First-principles data

Q: What does r2SCAN meta-GGA give for a vanadium dopant on a Ga site in monoclinic Ga<sub>2</sub>O<sub>3</sub> (in its lowest form at each charge) (remark: the supercell may bias an open shell's anisotropy; not checked against measurements)?
A: The slope of the defect formation energy versus biaxial strain in the (001) plane (tensile positive) for charge state 0 is -28 meV/% and the strain derivative of the defect formation energy under uniaxial tension along [100], charge state 0 is -2 meV/%.

Task: estimate the r2SCAN meta-GGA result for a W dopant on a Hf site adjacent to a Si dopant on a Hf site (W<sub>Hf</sub>–Si<sub>Hf</sub>) in ZrHfO<sub>4</sub> (Pc) (an ordered alloy, in its lowest form at each charge) (remark: the supercell may bias an open shell's anisotropy; not checked against measurements).
Answer: change in formation energy per unit tensile biaxial strain in the (001) plane for charge state +1 with the Fermi level at the valence band maximum -64 meV/% and strain sensitivity of the charged-state formation energy at the VBM, q = +1, uniaxial tensile stress along [100], signed per unit tensile strain -91 meV/%

Q: What does DD-r2SCAN give for Zr on Hf's site next to interstitial Cu in monoclinic HfO2 (P21/c) (in its lowest form at each charge) (remark: the supercell may bias an open shell's anisotropy; not checked against measurements)?
A: The change in formation energy per unit tensile biaxial strain in the (001) plane for charge state +2 with the Fermi level at the valence band maximum is -124 meV/% and the strain sensitivity of the charged-state formation energy at the VBM, q = +2, uniaxial tensile stress along [100], signed per unit tensile strain is -29 meV/%.

Task: estimate the DD-r2SCAN result for a Zr dopant on a Sc site adjacent to an Al dopant on a Sc site (Zr<sub>Sc</sub>–Al<sub>Sc</sub>) in C-type Sc<sub>2</sub>O<sub>3</sub> (in its lowest form at each charge) (remark: the supercell may bias an open shell's anisotropy; not checked against measurements).
Answer: (dE_f/dε_∥)_min over orientations, (001) biaxial strain, tension positive, q = 0 62 meV/%, maximum dE_f/dε over defect orientations for biaxial tensile strain in the (001) plane, charge state 0 77 meV/%, rate of change of the formation energy with uniaxial-stress tensile strain along [110], q = 0, lowest value over orientations 18 meV/% and strain derivative of the defect formation energy for uniaxial stress along [110] (tensile strain positive), charge state 0, maximum over defect orientations 38 meV/%

Q: What does r2SCAN meta-GGA give for a native O interstitial adjacent to a Mo dopant on an In site (O<sub>i</sub>–Mo<sub>In</sub>) in c-In<sub>2</sub>O<sub>3</sub> (in its lowest form at each charge) (remark: the supercell may bias an open shell's anisotropy; not checked against measurements)?
A: The (dE_f/dε_∥)_min over orientations, (001) biaxial strain, tension positive, q = 0 is -26 meV/%, the maximum dE_f/dε over defect orientations for biaxial tensile strain in the (001) plane, charge state 0 is -11 meV/%, the rate of change of the formation energy with uniaxial-stress tensile strain along [110], q = 0, lowest value over orientations is -38 meV/% and the strain derivative of the defect formation energy for uniaxial stress along [110] (tensile strain positive), charge state 0, maximum over defect orientations is 31 meV/%.

Q: What does HSE06 hybrid DFT give for C on O's site next to Sn on Si's site in alpha-quartz SiO2 (P3221) (in its lowest form at each charge) (remark: the supercell may bias an open shell's anisotropy; not checked against measurements)?
A: The change in formation energy per unit tensile biaxial strain in the (001) plane for charge state -1 with the Fermi level at the valence band maximum is -95 meV/%, the lowest slope of formation energy vs. tensile strain among defect orientations, uniaxial stress along [100], charge -1, Fermi level at the valence band maximum is -76 meV/% and the maximum strain derivative of the defect formation energy over orientations, uniaxial tension along [100], charge state -1, Fermi level at the VBM is -18 meV/%.

Q: What does HSE06 hybrid DFT give for Ca on Al's site next to Ge on Al's site in α-Al2O3 (R-3c) (in its lowest form at each charge) (remark: the supercell may bias an open shell's anisotropy; not checked against measurements)?
A: The change in formation energy per unit tensile biaxial strain in the (001) plane for charge state +1 with the Fermi level at the valence band maximum is -302 meV/%, the lowest slope of formation energy vs. tensile strain among defect orientations, uniaxial stress along [100], charge +1, Fermi level at the valence band maximum is -137 meV/% and the maximum strain derivative of the defect formation energy over orientations, uniaxial tension along [100], charge state +1, Fermi level at the VBM is -86 meV/%.

Q: What does HSEsol give for an Y dopant on a Zr site adjacent to a Ta dopant on a Zr site (Y<sub>Zr</sub>–Ta<sub>Zr</sub>) in monoclinic ZrO<sub>2</sub> (P2<sub>1</sub>/c) (in its lowest form at each charge) (remark: the supercell may bias an open shell's anisotropy; not checked against measurements)?
A: The change in formation energy per unit tensile biaxial strain in the (001) plane for charge state +1 with the Fermi level at the valence band maximum is -37 meV/% and the strain sensitivity of the charged-state formation energy at the VBM, q = +1, uniaxial tensile stress along [100], signed per unit tensile strain is 5 meV/%.

Task: estimate the HSE06 hybrid DFT result for B on Si's site next to Ti on Si's site in beta-Si3N4 (P63/m) (in its lowest form at each charge) (remark: the pair may not be bound; the supercell may bias an open shell's anisotropy; not checked against measurements).
Answer: change in formation energy per unit tensile biaxial strain in the (001) plane for charge state -2 with the Fermi level at the valence band maximum 5 meV/%, lowest slope of formation energy vs. tensile strain among defect orientations, uniaxial stress along [100], charge -2, Fermi level at the valence band maximum -59 meV/% and maximum strain derivative of the defect formation energy over orientations, uniaxial tension along [100], charge state -2, Fermi level at the VBM 43 meV/%

Q: What does HSEsol give for Ca on La's site in rhombohedral LaAlO3 (R-3c) (in its lowest form at each charge) (remark: rough, as the host's stress is far from linear; the supercell may bias an open shell's anisotropy; not checked against measurements)?
A: The change in formation energy per unit tensile biaxial strain in the (001) plane for charge state +1 with the Fermi level at the valence band maximum is 6 meV/%, the lowest slope of formation energy vs. tensile strain among defect orientations, uniaxial stress along [100], charge +1, Fermi level at the valence band maximum is -57 meV/% and the maximum strain derivative of the defect formation energy over orientations, uniaxial tension along [100], charge state +1, Fermi level at the VBM is 30 meV/%.

Q: What does HSE06 hybrid DFT give for a Cd dopant on a Ge site (Cd<sub>Ge</sub>) in tetragonal GeO<sub>2</sub> (in its lowest form at each charge) (remark: the supercell may bias an open shell's anisotropy; not checked against measurements)?
A: The slope of the defect formation energy versus biaxial strain in the (001) plane (tensile positive) for charge state 0 is -145 meV/% and the strain derivative of the defect formation energy under uniaxial tension along [100], charge state 0 is -40 meV/%.